Calculated properties

We ran r²SCAN on PBEsol geometries on randomly distributed substitutional B on N sites in HfN (hafnium mononitride) (Fm-3m, No. 225) (c = 12.0/100 per lattice site, or 24% relative to N sites only) and found that its approximate Hf share of the projected DOS at the Fermi level is 78 %, its approximate N share of the projected DOS at the Fermi level is 15 % and its approximate B share of the projected DOS at the Fermi level is 7 %.

When randomly distributed substitutional Al on Ir sites in Ir (iridium) (Fm-3m, No. 225) (defect-to-lattice-site ratio 12.0:100) is calculated with r²SCAN on PBEsol geometries, the approximate Ir share of the projected DOS at the Fermi level is 100 % and the approximate Al share of the projected DOS at the Fermi level is 0.0 %.

We ran r²SCAN on PBEsol geometries on randomly distributed substitutional Al on Sc sites in Al3Sc (scandium trialuminide) (Pm-3m, No. 221) (c = 5.8/100 per lattice site, or 23% relative to Sc sites only) and found that its approximate Sc share of the projected DOS at the Fermi level is 61 % and its approximate Al share of the projected DOS at the Fermi level is 39 %.

We ran r²SCAN on PBEsol geometries on randomly placed interstitial H atoms in CoSi (P213) (12.0 per 100 lattice sites) and found that its approximate Co share of the projected DOS at the Fermi level is 91 %, its approximate Si share of the projected DOS at the Fermi level is 9 % and its approximate H share of the projected DOS at the Fermi level is 0.0 %.

We ran r²SCAN on PBEsol geometries on randomly located silicon vacancy defects (V_Si) in TiSi2 (titanium disilicide) (Fddd, No. 70) (c = 11.9/100 per lattice site, or 18% relative to Si sites only) (remark: the lattice partly rebuilt itself on relaxing; a cell changed shape, which a film might not allow; not fully relaxed) and found that its approximate Ti share of the projected DOS at the Fermi level is 86 % and its approximate Si share of the projected DOS at the Fermi level is 14 %.

We ran r²SCAN on PBEsol geometries on randomly placed P atoms on Si sites in NiSi (Pnma) (3.1 per 100 lattice sites, or 6% of the Si sites) and found that its approximate Ni share of the projected DOS at the Fermi level is 80 %, its approximate Si share of the projected DOS at the Fermi level is 18 % and its approximate P share of the projected DOS at the Fermi level is 2 %.

We ran r²SCAN on PBEsol geometries on randomly placed interstitial O atoms in MoSi2 (I4/mmm) (5.8 per 100 lattice sites) and found that its approximate Mo share of the projected DOS at the Fermi level is 80 %, its approximate Si share of the projected DOS at the Fermi level is 18 % and its approximate O share of the projected DOS at the Fermi level is 2 %.

We ran r²SCAN on PBEsol geometries on randomly located titanium vacancy defects (V_Ti) in TiAl (titanium aluminide) (P4/mmm, No. 123) (c = 2.9/100 per lattice site, or 6% relative to Ti sites only) and found that its approximate Ti share of the projected DOS at the Fermi level is 98 % and its approximate Al share of the projected DOS at the Fermi level is 2 %.